DFT results

With r2SCAN+rVV10, we obtain for CsRbFe2Te4 (No. 8) a site magnetic moment (max.) of 3.32 μ_B, a net magnetization of 0.00 T and a lowest energy among non-FM spin configurations, referenced to FM of -375 meV per magnetic atom.
With r²SCAN, we obtain for Sc2Ni2Ge (No. 139) a density ρ of 5.53 g/cm^3, a formation energy ΔEcp relative to the most competing phases of 382 meV atom⁻¹, a cohesion energy of 4.58 eV atom⁻¹ and a DOS(EF) of 0.69 per eV per atom.